Simulation summary

With PBEsol at r²SCAN's lattice, we obtain for the Ca_Hf-N_O complex in monoclinic HfO₂ [P2₁/c, #14] (q = +1, 3-coordinate O site, point group C1) a length of the defect's N-O bond of 1.268 Å.
With HSE06 at r²SCAN's lattice, we obtain for interstitial N in beta-Ga2O3 [C2/m] (charge +2, C1 symmetry) a length of the shortest N–O bond at the defect center of 1.289 Å.
With HSE06 at r²SCAN's lattice, we obtain for interstitial N in alpha-quartz SiO2 [P3221] (charge 0, C1 symmetry) a length of the defect's N-O bond of 1.301 Å.
With r²SCAN+rVV10, we obtain for an N atom (in NO; bonded to O, and to 3 Cu of the surface) of reacted FNO (split into F (on Cu) and NO (on Cu)) on bare Cu(111) surface (1.14 nm⁻² coverage) (remark: other products may be lower) a length of the N–O bond of 1.20 Å, a shortest N–Cu_surf bond distance of 1.96 Å, a largest N(adsorbate)–Cu(surface) bond distance of 2.00 Å and a height relative to the topmost heavy atom of the surface before adsorption of 1.3 Å.
Calculations on N on O's site next to a vacancy of O in HfZrO4 [Pc] (polar orthorhombic phase, Hf and Zr in alternate (001) planes, charge +3, at a 3-fold site of O, C1 symmetry) with HSE06 at r²SCAN's lattice yield a length of the defect's N-O bond of 1.484 Å.
With r²SCAN+rVV10, we obtain for an N atom (bonded to O, and to 2 Si and Co of the surface) of intact adsorbed NO on uncovered (111) face of CoSi₂ with a terminal silicon–cobalt–silicon trilayer (0.91 nm⁻² coverage) a length of the N–O bond of 1.43 Å, a N–Si(surf) bond length of 1.91 Å, a N–Co(surf) bond length of 1.93 Å and a height relative to the topmost heavy atom of the surface before adsorption of 0.6 Å.